Calculated properties

Crystal  Symmetry  Functional  Result
Ga2CuY  #65  r2SCAN  ρλ along the worst axis 15.6 ×10⁻¹⁶ Ω m²
C4H12AlF5N10  #43  r2SCAN+rVV10  calculated lowest direct bandgap 4.86 eV
TiNiMg30O32  #123  r2SCAN+U  mean Bader charge on magnesium atoms 1.74 e; mean Bader charge on nickel atoms 0.67 e; mean Bader charge on titanium atoms 1.97 e; mean Bader charge on oxygen atoms -1.72 e
Ag5Te2Se2  #12  r2SCAN+rVV10  average interband ε₂ between 800 and 2500 nm 13
AlGaMgTe2Se2  #1  r2SCAN+rVV10  shear modulus of elasticity 18.9 GPa; Young's modulus E 48.0 GPa; ν 0.27; crystal density 4.44 g/cm^3; bulk modulus B 34.9 GPa; universal anisotropy factor A_U 1.4
Sn3RuBa  #107  r2SCAN  shear modulus of elasticity 19.5 GPa; Young's modulus E 53.2 GPa; ν 0.37; crystal density 7.34 g/cm^3; bulk modulus B 66.1 GPa; universal anisotropy factor A_U 1.6
AuGe3Te4  #44  r2SCAN+rVV10  mean Bader charge on gold atoms -0.22 e; mean Bader charge on germanium atoms 0.39 e; mean Bader charge on tellurium atoms -0.23 e
IrNi5Fe6  #65  r2SCAN  Fe–Ni nearest-neighbor distance 2.49 Å; Fe–Ir nearest-neighbor distance 2.57 Å